Simulation summary

Crystal & Space group & Functional & Remark & Enthalpy of formation [eV per atom] \\
\hline
orthorhombic AlGaBN3 & Imm2 & PBEsol+D3(BJ)-ATM & - & -0.90 \\
tetragonal Pb4CaSe4S & I4/m & DFT (PBEsol) & - & -0.84 \\
tetragonal ordered Cd0.25Hg0.75Se & I-42m & PET-MAD-S 1.6+D3(BJ) (machine-learned potential) & - & -0.37 \\
tetragonal HgCd2MgS4 & I-42m & mBEEF & - & -0.82 \\
hexagonal GaCaAsO & P63mc & r²SCAN+D3(BJ)-ATM & - & -1.82 \\
rhombohedral ZnNi2Y & R-3m & TPSS & - & -0.35 \\
Al5AgSe8 & F-43m & HSE06 hybrid DFT & - & -0.88 \\
rhombohedral TaBTe & R-3m & SevenNet-0 (machine-learned potential) & doubtful: it includes the strain energy of another functional's geometry & -0.57 \\
2H-CuGaO2 & P63/mmc & DFT-LDA & - & -1.58 \\
triclinic Mo2O2BrCl7 & P1 & r²SCAN+rVV10 & - & -1.30 \\
PdCuO2 & R-3m & DFT (PBEsol) & - & -0.47 \\
RaSrPd2O6 & P3m1 & TM & - & -1.56 \\
rhombohedral SnGa2GeSe2 & R3m & SCAN+rVV10 & - & -0.30 \\
tetragonal ZnPd5Se & P4/mmm & PET-MAD-S 1.6 (machine-learned potential) & - & -0.34 \\
AuSnBi & F-43m & PBEsol+SOC & - & -0.05 \\
LiMgN3O6 & R3m & r2SCAN meta-GGA & - & -0.91 \\